* substitutional S on the O site near the interface of amorphous HfO2 on monolayer WS2, 0.7 Å into the amorphous HfO2 from interface 1, at a site bonded to 2 Hf: HSE06+D3(BJ) (remark: one site in one model; a metastable level; this method missed its lab check) vertical level above valence band of monolayer WS2 (charge +1 to 0) 1.00 eV, relaxation energy after the vertical transition (charge +1 to 0) 0.67 eV, vertical level above valence band of monolayer WS2 (charge 0 to +1) -0.09 eV, relaxation energy after the vertical transition (charge 0 to +1) 0.42 eV, mass-weighted displacement ΔQ between the charge states (+1/0) 3.2 amu^½ Å